Computed values

At the HSE level, TiSiC$_2$ [P6$_3$mc] (+2.4% shear strain between [0001] and [11-20]) shows a theoretical band gap E$_g$ of 1.9 eV.